## Hg2 Mg3 Se5 (I-4m2)
r²SCAN+rVV10 results
hydrostatic piezoelectric coefficient dh: 0.0 pC/N
maximum shear piezoelectric coefficient: 14.0 pC/N
largest squared coupling factor of the thickness-shear mode: 4.2 %
clamped-film sensing figure of merit: 3.3 GV/m

## SiSe (Cmc21)
AMSET without the carriers' screening of phonons (r²SCAN's bands fitted to HSE06's, with spin-orbit coupling) results
relative contribution of polar optical phonons to hole scattering in the pure crystal at 600 K: 94 %
ratio of the maximum p-type power factor along the best axis to the worst-axis power factor at the same carrier concentration (AMSET, 600 K): 38.7
maximum p-type power factor along the best axis at 600 K from AMSET: 22.2 μW/(cm K²)
σ (p = 10¹⁹ cm⁻³, 600 K, AMSET): 24 S/cm
hole drift mobility μ computed using AMSET at a carrier density of 10¹⁹ cm⁻³ and 600 K: 15 cm²/(V s)